DFT results

PBEsol gives K2PtC2 in P-3m1, #164 an electron effective mass of 0.25 m_e.
PBE gives CsLaZr2O6 in Amm2, #38 (-3% uniaxial deformation along [010], cell otherwise fixed) an electron effective mass of 0.70 m_e.
PBE gives ordered Mg0.5Zn0.5O in Cm, #8 (uniaxial strain ∥ [001]: +1.5%) an electron effective mass of 0.26 m_e.
PBEsol predicts that InGa4BN6 in P3m1, #156 has an electron effective mass of 0.19 m_e.
PBEsol gives Na3LiS4 in P-3m1 an electron effective mass of 0.64 m_e.
rVV10 gives ordered W0.5Mo0.5O3 in P2_1/m, #11 an electron effective mass of 0.60 m_e.
PBE predicts that Cd2HgZnS4 in P3m1, #156 (30% unlike-species pairs, P3m1 ordering) has an electron effective mass of 0.10 m_e.
vdW-DF-C09 predicts that CdZnH2F2 in Cmmm, #65 has an electron effective mass of 0.33 m_e.
rev-vdW-DF2 predicts that h-BN in P6_3/mmc, #194 (uniaxial strain ∥ [11-20]: -2.4%) has an electron effective mass of 0.52 m_e.
LDA predicts that HfSiC2 in P3m1, #156 (ε_biax = -1.5% in the (11-20) plane) has an electron effective mass of 0.51 m_e.
PBE gives HfGeO4 in P-4m2, #115 (keeping the HfSnO4 lattice) an electron effective mass of 0.15 m_e.
PBEsol gives NaScF4 in P-6, #174 (ε_biax = -1% in the (11-20) plane) (remark: doubtful) an electron effective mass of 8.45 m_e.
LDA gives Cd2HgF6 in P-3m1, #164 (ε_biax = -3% in the (0001) plane) an electron effective mass of 0.37 m_e.
PBE predicts that Cd2SnGeO6 in R3, #146 (ε_biax = +0.8% in the (0001) plane) has an electron effective mass of 0.16 m_e.
PBEsol gives zinc-blende ZnS in F-43m (+0.8% biaxial strain in the (001) plane) an electron effective mass of 0.17 m_e. In the lab, unstrained ZnS (zincblende, F-43m) shows an electron mass of 0.34 m_e (average mass at zone centre).
PBEsol predicts that Ca2Si in Pnma, #62 (keeping the Sr2Si lattice) has an electron effective mass of 0.28 m_e.